First-principles data

compound; symmetry; functional; remark; result
trigonal Ge₂MgS₂Te; P3m1; r²SCAN; -; "elastic modulus C11 79.30 GPa; elastic modulus C12 36.85 GPa; elastic modulus C13 7.16 GPa; elastic modulus C33 19.83 GPa; elastic modulus C44 -3.22 GPa"
rhombohedral HgCN₂; R-3m; PET-OMAD-S (machine-learned potential); -; "elastic modulus C11 73.14 GPa; elastic modulus C12 88.61 GPa; elastic modulus C13 69.60 GPa; elastic modulus C33 191.1 GPa; elastic modulus C44 -3.62 GPa"
SbAsO4; I41/a; MACE-MPA-0+D3(BJ) (machine-learned potential); doubtful: the cell is unstable against strain in DFT; "elastic modulus C11 183.5 GPa; elastic modulus C12 159.3 GPa; elastic modulus C13 102.5 GPa; elastic modulus C33 181.9 GPa; elastic modulus C44 -202.0 GPa"
VFeCoSn; F-43m; SevenNet-l3i5 (machine-learned potential); -; "elastic modulus C11 200.0 GPa; elastic modulus C12 160.9 GPa; elastic modulus C44 -1.70 GPa"